hybrid DFT (HSE06) run on NbNiSb (Pnma) finished: calculated band gap with SOC = 0.00 eV
DFT (r2SCAN) run on Na2GdOsO6 (C2/m) finished: calculated band gap with SOC = 0.00 eV
DFT (r2SCAN) run on FeRh6Ir5 (Immm) finished: calculated band gap with SOC = 0.00 eV
DFT (r2SCAN) run on La2RuAu (Amm2) finished: calculated band gap with SOC = 0.00 eV
DFT (r2SCAN) run on NbMnIrGa (F-43m) finished: calculated band gap with SOC = 0.00 eV
DFT (r2SCAN) run on CaPd7Sb2 (I4/mmm) finished: calculated band gap with SOC = 0.00 eV
DFT (r2SCAN) run on Zr20Sn13 (P2/m) finished: calculated band gap with SOC = 0.00 eV
hybrid DFT (HSE06) run on RbHg3F9 (P6/mmm) finished: calculated band gap with SOC = 0.00 eV